Simulation summary

gas-phase dissociation VCpF → VCp + F
functional: CCSD(T)//ωB97X-D3(BJ)
remark: not checked against measurements
bond dissociation energy at 0 K: 6.70 eV

the gas-phase dissociation AlCl(NiPr2) → Al(NiPr2) + Cl
functional: CCSD(T)//ωB97X-D3(BJ)
remark: not checked against measurements
bond dissociation energy at 0 K: 3.29 eV

gas-phase dissociation Nb(SiMe3)F4 → NbF4 + SiMe3
functional: PBE0-D3(BJ)//ωB97X-D3(BJ)
remark: not checked against measurements
bond dissociation energy at 0 K: 1.95 eV

gas-phase dissociation CoCp(chd) → CoCp + chd, chd: 1,3-cyclohexadiene
functional: r2SCAN-D4//ωB97X-D3(BJ)
remark: not checked against measurements
bond dissociation energy at 0 K: 3.22 eV

gas-phase dissociation NbPhCl4 → NbCl4 + Ph
functional: B2GP-PLYP-D3(BJ)//ωB97X-D3(BJ)
remark: not checked against measurements
bond dissociation energy at 0 K: 2.37 eV

gas-phase dissociation Ta(NEt)F3 → TaF3 + NEt
functional: CCSD(T)//ωB97X-D3(BJ)
remark: not checked against measurements
bond dissociation energy at 0 K: 5.86 eV

the gas-phase dissociation YCp2H → YCp2 + H
functional: r2SCAN-D4//ωB97X-D3(BJ)
remark: not checked against measurements
bond dissociation energy at 0 K: 3.08 eV

gas-phase dissociation NbEtCl4 → NbCl4 + C2H5
functional: CCSD(T)//ωB97X-D3(BJ)
remark: not checked against measurements; some of this molecule's thresholds have a large triples correction
bond dissociation energy at 0 K: 1.65 eV

gas-phase dissociation Fe(C2Me2)(CO)4 → Fe(CO)4 + MeC≡CMe, C2Me2: 2-butyne
functional: ωB97M-V//ωB97X-D3(BJ)
remark: not checked against measurements; the double hybrid and the other functionals disagree; a ground state's spin is unsure
bond dissociation energy at 0 K: 0.99 eV

gas-phase dissociation Hf(NMe2)3(OAc) → Hf(NMe2)2(OAc) + NMe2
functional: ωB97M-V//ωB97X-D3(BJ)
remark: not checked against measurements
bond dissociation energy at 0 K: 4.21 eV

gas-phase dissociation PdMe2(PMe3) → PdMe(PMe3) + CH3
functional: B2GP-PLYP-D3(BJ)//ωB97X-D3(BJ)
remark: not checked against measurements
bond dissociation energy at 0 K: 2.15 eV

gas-phase dissociation CoCp(CO)(thf) → Co(CO)(thf) + Cp, thf: tetrahydrofuran
functional: PBE0-D3(BJ)//ωB97X-D3(BJ)
remark: not checked against measurements; a ground state's spin is unsure
bond dissociation energy at 0 K: 3.01 eV

NbF5·THF(g) → NbF4·THF(g) + F(g), thf: tetrahydrofuran
functional: B2GP-PLYP-D3(BJ)//ωB97X-D3(BJ)
remark: not checked against measurements
bond dissociation energy at 0 K: 5.45 eV

the gas-phase dissociation Hf(allyl)(NMe2)3 → Hf(allyl)(NMe2)2 + NMe2
functional: B2GP-PLYP-D3(BJ)//ωB97X-D3(BJ)
remark: not checked against measurements
bond dissociation energy at 0 K: 3.64 eV

gas-phase dissociation NbCl4(OiPr) → NbCl4 + OiPr
functional: r2SCAN-D4//ωB97X-D3(BJ)
remark: not checked against measurements
bond dissociation energy at 0 K: 3.43 eV

gas-phase dissociation Mo(PhEt) → Mo + PhEt, PhEt: ethylbenzene
functional: CCSD(T)//ωB97X-D3(BJ)
remark: not checked against measurements; some of this molecule's thresholds have a large triples correction
bond dissociation energy at 0 K: 1.37 eV

gas-phase dissociation Hf(NiPr2)(OMe)3 → Hf(OMe)3 + NiPr2
functional: PBE0-D3(BJ)//ωB97X-D3(BJ)
remark: not checked against measurements
bond dissociation energy at 0 K: 3.81 eV

TeH(NiPr2)(g) dissociating to TeH(g) and NiPr2(g)
functional: PBE0-D3(BJ)//ωB97X-D3(BJ)
remark: not checked against measurements
bond dissociation energy at 0 K: 1.57 eV

gas-phase dissociation Nb(SiMe3)F4 → Nb(SiMe3)F3 + F
functional: B2GP-PLYP-D3(BJ)//ωB97X-D3(BJ)
remark: not checked against measurements
bond dissociation energy at 0 K: 5.39 eV

gas-phase dissociation Pt(MeCp)HMe2 → PtHMe2 + MeCp
functional: B2GP-PLYP-D3(BJ)//ωB97X-D3(BJ)
remark: not checked against measurements
bond dissociation energy at 0 K: 3.64 eV

the gas-phase dissociation La(vinyl)3 → La(vinyl)2 + C2H3
functional: r2SCAN-D4//ωB97X-D3(BJ)
remark: not checked against measurements
bond dissociation energy at 0 K: 3.07 eV

the gas-phase dissociation C6F6 → C6F5 + F, parent molecule: hexafluorobenzene
functional: CCSD(T)//ωB97X-D3(BJ)
remark: not checked against measurements
bond dissociation energy at 0 K: 5.20 eV

the gas-phase dissociation As(NEtMe)2(OH) → As(NEtMe)2 + OH
functional: r2SCAN-D4//ωB97X-D3(BJ)
remark: not checked against measurements
bond dissociation energy at 0 K: 3.52 eV

gas-phase dissociation Y(NH2)(OiPr)2 → Y(NH2)(OiPr) + OiPr
functional: ωB97M-V//ωB97X-D3(BJ)
remark: not checked against measurements
bond dissociation energy at 0 K: 4.94 eV

gas-phase dissociation S(OEt)2 → S(OEt) + OEt
functional: CCSD(T)//ωB97X-D3(BJ)
remark: not checked against measurements; a structure keeps a stray imaginary mode
bond dissociation energy at 0 K: 2.76 eV

gas-phase ZrCl3(hfac) → ZrCl3 + hfac, hfac: hexafluoroacetylacetonato
functional: r2SCAN-D4//ωB97X-D3(BJ)
remark: not checked against measurements
bond dissociation energy at 0 K: 5.06 eV

gas-phase dissociation CrO2(OH)(OtBu) → CrO2(OH) + OtBu
functional: B2GP-PLYP-D3(BJ)//ωB97X-D3(BJ)
remark: not checked against measurements; the double hybrid and the other functionals disagree; spin-contaminated
bond dissociation energy at 0 K: 6.13 eV

the gas-phase dissociation CoCp(NMe3) → Co(NMe3) + Cp
functional: ωB97M-V//ωB97X-D3(BJ)
remark: not checked against measurements
bond dissociation energy at 0 K: 3.49 eV